{"compound": "LaTaN2O", "space_group": "Pmc21", "system": "neutral V_Ta, 40-atom cell", "method": "DFT-PBEsol", "mean outward shift of the defect site's first shell of neighbours [Å]": 0.078, "largest shift of a host atom [Å]": 0.284}